| Formula | Symmetry | Case | Method | Result |
|---|---|---|---|---|
| Mo5Ge3 | I4/mcm | wavelength: 250, thickness: 10 | PBEsol | yellowness b* 0.0; chroma C* 3; share of sunlight that a flat surface absorbs 38 %; transmittance of daylight through a film 10 nm thick 15 %; width of the hyperbolic range of photon energy 0.00 eV; contrast of the reflectance between polarisations at 250 nm 5 points |
| Ti2AlC MAX phase | P6_3/mmc, no. 194 | wavelength: 555, thickness: 200 | PBEsol | yellowness b* -3; chroma C* 4; share of sunlight that a flat surface absorbs 49 %; transmittance of daylight through a film 200 nm thick 0.00 %; width of the hyperbolic range of photon energy 0.00 eV; contrast of the reflectance between polarisations at 555 nm 3 points |